MgFe2O4 (Imma) by PBE+U (remark: of the electrons alone, at long wavelengths) → RI 2.45, birefringence δ 0.105 [expt.: MgFe2O4 (spinel, Fd-3m): refractive index = 2.35 (at 589 nm)]
fluorite-type barium difluoride by PBE0 (remark: of the electrons alone, at long wavelengths) → RI 1.48, birefringence δ 0.000 [expt.: refractive index = 1.46 (infrared optical material)]